{"compound": "ordered Sn1.5Si0.5C3", "space_group": "R3m", "method": "LDA", "ΔHf [eV atom⁻¹]": 1.44}
{"compound": "InPOF5", "space_group": "C2/m", "method": "PBEsol", "ΔHf [eV atom⁻¹]": -2.36}
{"compound": "NiZrGe2Si2", "space_group": "C2", "method": "r2SCAN", "ΔHf [eV atom⁻¹]": -0.01}
{"compound": "ReW2NbS8", "space_group": "Pmm2", "method": "rev-vdW-DF2", "ΔHf [eV atom⁻¹]": -1.00}
{"compound": "Al2S2Te", "space_group": "I41md", "method": "PBEsol", "ΔHf [eV atom⁻¹]": -0.86}
{"compound": "Zr3Se4Te2", "space_group": "P3m1", "method": "rVV10", "ΔHf [eV atom⁻¹]": -1.15}
{"compound": "Ti2Fe4SnC", "space_group": "R-3m", "method": "PBE", "remark": "doubtful: it includes the strain energy of another functional's geometry", "ΔHf [eV atom⁻¹]": 0.31}
{"compound": "AuSb2GaTe5", "space_group": "P-3m1", "system": "P-3m1 order with 33% unlike pairs", "method": "PET-OMat-S (machine-learned potential)", "remark": "doubtful: it includes the strain energy of another functional's geometry", "ΔHf [eV atom⁻¹]": -0.11}
{"compound": "ZnCuZr6", "space_group": "Pm-3", "method": "SevenNet-0 (machine-learned potential)", "ΔHf [eV atom⁻¹]": -0.05}
{"compound": "L12 Pd3Sc", "space_group": "Pm-3m", "method": "LDA", "remark": "doubtful: it includes the strain energy of another functional's geometry", "ΔHf [eV atom⁻¹]": -0.84}
{"compound": "Pd2Pt2GeSi", "space_group": "Cm", "method": "PBE", "remark": "doubtful: it includes the strain energy of another functional's geometry", "ΔHf [eV atom⁻¹]": -0.49}
{"compound": "InGaAsSb", "space_group": "Pmm2", "method": "r2SCAN+rVV10", "remark": "doubtful: it includes the strain energy of another functional's geometry", "ΔHf [eV atom⁻¹]": -0.25}
{"compound": "PtHfS2Se2", "space_group": "P3m1", "method": "LDA", "remark": "doubtful: it includes the strain energy of another functional's geometry", "ΔHf [eV atom⁻¹]": -1.02}
{"compound": "ordered Ta1.5Nb0.5S5", "space_group": "Cm", "method": "PBEsol", "ΔHf [eV atom⁻¹]": -0.65}
{"compound": "antiperovskite Y3TlC", "space_group": "Pm-3m", "method": "WC", "ΔHf [eV atom⁻¹]": -0.57}
{"compound": "Zr3Ce", "space_group": "Pm-3m", "method": "r2SCAN", "ΔHf [eV atom⁻¹]": 0.13}